Cu15Cd8InSi8Te8S24(001) surface (space group P1) by r2SCAN → surface energy γ 0.37 J m⁻²